Calculated properties

According to RPBE on rescaled r2SCAN geometries, a pair of O atoms occupying interstitial sites in cubic molybdenum (Im-3m) (108-site supercell, 2.45 Å apart, sharing no host neighbours, each O beside 4 Mo) (remark: not checked against measurements; the interaction reaches far, so further shells and periodic images may matter) has a binding energy (positive if they attract) of 0.932 eV.
At the RPBE on rescaled r2SCAN geometries level, the Cl-H complex (off-center substitutional Cl at the Ru site, interstitial H) in hexagonal elemental ruthenium (P6_3/mmc) (96-site supercell, 4.85 Å apart, sharing no host neighbours, Cl beside 3 Ru, H beside 6 Ru) (remark: not checked against measurements; may include binding to the vacancy beside Cl) shows a binding energy (positive if they attract) of -0.026 eV.